DFT results

We ran DFT (LDA) on LiCdTeI [R3m] and found that its single-crystal elastic constant C13 is 20.38 GPa, its single-crystal elastic constant C33 is 34.08 GPa, its single-crystal elastic constant C44 is 5.88 GPa, its Poisson's ratio (Hill) is 0.380, its polycrystalline longitudinal sound velocity is 2.841 km s⁻¹ and its speed of sound (shear waves, polycrystal) is 1.251 km s⁻¹. We ran PBEsol+DMFT on hexagonal RuZn3 [P63/mmc] and found that its max. long-lived d moment (PM state) is 0.082 μB, its largest instantaneous d-shell moment m_inst is 1.303 μB and its m*/m_band is 1.134. When cesium silver bismuth chloride double perovskite is calculated with DFT-PBEsol, the mean clamped-ion dielectric constant is 4.471, the isotropically averaged refractive index n(λ → ∞) is 2.114 and the refractive index difference ne − no is 0.000. When tetragonal ordered Sr0.25Ca0.75S [P4/mmm] (-0.75% uniaxial strain along [110]) is calculated with vdW-DF2, the cell volume per atom is 26 Å³/atom. We ran HSE06+D3(BJ) on monoclinic TiZrHfSe6 [Cm] and found that its heat of formation is -1.4 eV/atom. We ran DFT-HSE06 on orthorhombic Ga4Zn2InMgBa2 [C222] (-1.5% biaxial strain in the (001) plane) (remark: without LO-TO splitting) and found that its highest-frequency Γ mode without LO–TO splitting is 240 cm^-1. When cubic TlKGeCl6 [F-43m] is calculated with vdW-DF (remark: without LO-TO splitting), the highest-frequency Γ mode without LO–TO splitting is 276 cm^-1. When rhombohedral Cd4BeS2Te3 [R3m] is calculated with PET-MAD-S 1.6 (machine-learned potential) (remark: without LO-TO splitting), the highest-frequency Γ mode without LO–TO splitting is 567 cm^-1. We ran DFT (LDA) on tetragonal AuSr2 [I4/mcm] and found that its density of states within about 0.2 eV of the Fermi energy is 0.851 states/eV per atom. We ran PBEsol+DMFT on triclinic InMnAgTe3 [P1] and found that its max. long-lived d moment (PM state) is 4.798 μB and its largest instantaneous d-shell moment m_inst is 4.820 μB. We ran DFT-PBEsol on tetragonal Mg4CsPAs2 [P4/mmm] and found that its frequency of the lowest Γ-point optical mode (negative values denote imaginary frequencies) is 40.53 cm^-1. When monoclinic NiBa2Ge [Cm] is calculated with DFT (LDA), the density of states within about 0.4 eV of the Fermi energy is 0.834 states/eV per atom. We ran optB88-vdW on orthorhombic CoYC2 [Amm2] and found that its density of states within about 0.2 eV of the Fermi energy is 0.394 states/eV per atom and its average Fermi velocity is 2.285 10⁵ m/s. We ran DFT-HSE06 on TiWCAs [P-6m2] and found that its heat of formation is -0.5 eV/atom. We ran DFT-PBEsol on tetragonal Bi2Mn2BaO [P4/mmm] and found that its ρ_calc is 8.301 g cm⁻³, its average distance from each atom to its closest neighbor is 2.549 angstrom, its lattice constant a is 3.952 angstrom, its lattice parameter c is 8.727 angstrom and its average nearest-neighbor distance at the 4-coordinate Bi site is 2.886 angstrom. When rhombohedral La2SbSe [R-3m] (on the lattice of La2AsSe) is calculated with r2SCAN+D3(BJ)-ATM, the density of states within about 0.2 eV of the Fermi energy is 0.388 states/eV per atom and the average Fermi velocity is 6.195 10⁵ m/s. When hexagonal BiInO2 [P63/mmc] (-3.6% biaxial strain in the (11-20) plane) is calculated with BEEF-vdW, the cell volume per atom is 17 Å³/atom. We ran DFT-HSE06 on orthorhombic La2SeSCl2 [Pmn21] and found that its polycrystalline longitudinal sound velocity is 4.495 km s⁻¹, its speed of sound (shear waves, polycrystal) is 2.422 km s⁻¹ and its Debye temperature (elastic) is 277.2 K. We ran PET-OMAD-S (machine-learned potential) on LiAgAl2Se4 [I-42m] (+1.8% shear strain between [110] and [001]) and found that its elastic strain energy is 0.431 meV/atom and its shear component of the stress tensor is 0.339 GPa. We ran PET-OMat-S (machine-learned potential) on orthorhombic ZnHgCdTe3 [Pmm2] and found that its heat of formation is -0.4 eV/atom. When orthorhombic In2STe2 [Imm2] is calculated with DFT-HSE06, the calculated lowest direct bandgap is 1.907 eV. When trirutile Bi2MgO6 (+1% biaxial strain in the (001) plane, other dimensions held) is calculated with PET-OMat-S (machine-learned potential) (remark: without LO-TO splitting), the highest-frequency Γ mode without LO–TO splitting is 602 cm^-1. When KTaAs2 [I-42d] is calculated with DFT (LDA), the heat of formation is -0.1 eV/atom. When HfGeO4 (I41/a) is measured, the bulk modulus is 242 GPa. When tetragonal hafnium germanate (HfGeO4) [I41/amd] is calculated with DFT-PBEsol, the K0 is 213 GPa.